Computed values

[PBEsol] CdHg2TeSSe (P2_1): formation energy = -0.29 eV/atom
[PET-OMAD-S (machine-learned potential)] AlSb, +1.5% biaxial strain in the (110) plane: energy relative to the unstrained cell = 4.327 meV/atom, mean in-plane stress, positive in tension = 1.611 GPa
[PBEsol] Ti6ZnSn2 (P-62m): density of states within about 0.2 eV of the Fermi level = 0.998 states/eV per atom, shear modulus (Hill average) = 55.91 GPa, Young's modulus (Hill average) = 145.3 GPa, elastic constant C11 = 200.9 GPa, elastic constant C12 = 89.09 GPa, elastic constant C13 = 96.57 GPa
[SevenNet-0 (machine-learned potential)] CaSWO6 (P3): shear modulus (Hill average) = 10.06 GPa, Young's modulus (Hill average) = 28.14 GPa, elastic constant C11 = 73.02 GPa, elastic constant C12 = 59.37 GPa, elastic constant C13 = 30.38 GPa, elastic constant C33 = 52.36 GPa
[OFR2] La2OsPd (Amm2) (remark: doubtful: it includes the strain energy of another functional's geometry): formation energy = -0.37 eV/atom
[PBEsol+DMFT] HfVInC (P-3m1): largest lasting moment of a d shell in the paramagnet = 0.225 μB, largest instantaneous moment of a d shell = 1.828 μB, mass enhancement of the quasiparticles = 1.185
[HSE06] ordered Sc0.5In0.25Al0.25N (P4mm), +1.5% biaxial strain in the (001) plane: lattice constant a = 3.209 Å, lattice constant c = 8.715 Å, density = 5.323 g/cm³, mean distance to the nearest neighbour = 2.108 Å, shortest distance from In to its first shell of neighbours = 2.155 Å, longest distance from In to its first shell of neighbours = 2.280 Å
[HSE06] TiCuAl (P6_3/mmc): density of states within about 0.2 eV of the Fermi level = 0.677 states/eV per atom
[r2SCAN] Hf3CN2 (P-3m1): density of states within about 0.2 eV of the Fermi level = 0.259 states/eV per atom, Drude plasma energy (mean over directions) = 7.511 eV, Drude plasma energy (in the basal plane) = 7.633 eV, Drude plasma energy (along c) = 7.260 eV, resistivity times mean free path, ρλ (mean over directions) = 8.794 10⁻¹⁶ Ω m², resistivity times mean free path, ρλ (in the basal plane) = 8.522 10⁻¹⁶ Ω m²
[PET-OMat-S (machine-learned potential)] ordered Rb0.5Na0.5MgAs (P4mm): lowest optical phonon at the zone centre (negative if imaginary) = 68.50 cm⁻¹, mean lattice thermal conductivity at 300 K = 1.160 W/(m K), lattice thermal conductivity across the c axis at 300 K = 1.560 W/(m K), lattice thermal conductivity along the c axis at 300 K = 0.362 W/(m K), mean lattice thermal conductivity at 300 K with a single isotope of each element = 1.173 W/(m K)
[HSE06] ZrVCu (Imma), on the lattice of ZrVIr: theoretical band gap = 0.00 eV
[SevenNet-l3i5 (machine-learned potential)] BaPbF4 (P4/mmm): formation energy = -3.17 eV/atom